Computed values

Ru at an interstitial site in α-Al₂O₃ (space group R-3c, #167) (charge -1, spin 1/2, about C1 symmetry, nucleus: O with 3 Al at 1.86 to 2.01 Å and 1 Ru at 2.01 Å, 2.01 Å from the atom with the most spin) was studied in HSE06 (remark: this charge is never the stable one), where its Fermi contact hyperfine coupling a_iso of ¹⁷O equals -3.34 MHz, its axial component of the ¹⁷O hyperfine tensor, (A∥ − A_iso)/2 equals -5.91 MHz, its net unpaired spin inside the atomic Voronoi polyhedron equals 0.028 electrons and its net p-electron spin within the atom's projector augmented-wave sphere equals 0.010 electrons.
Within r2SCAN on HSE06 geometries, C on O's site next to Cl on O's site in monoclinic ZrO2 (space group P21/c) (charge -2, spin 1/2, on the O site with 4 Zr at a mean 2.21 Å and the O site with 3 Zr at a mean 2.09 Å, about C1 symmetry, nucleus: O with 4 Zr at 2.15 to 2.28 Å, 3.75 Å from the atom with the most spin) (remark: in a test radical the isotropic part was over 25% off the all-electron value) is found to have a Fermi contact hyperfine coupling a_iso of ¹⁷O of -2.58 MHz and an axial component of the ¹⁷O hyperfine tensor, (A∥ − A_iso)/2 of -2.50 MHz.